DFT results

Formula	System	Functional	Remark	Reaction energy (each species adsorbed separately) [eV]
surface reaction NH3* → NH2* + H* on the (111) face of iridium at an initial methylcyclopentadienyl (MeCp) coverage of 1.9 nm⁻²	supercell area of 1.61 nm²	RPBE//rev-vdW-DF2	not checked against measurements	0.33
elementary step *BH → *B + *H on Mo(111)	-	rev-vdW-DF2	not checked against measurements	0.05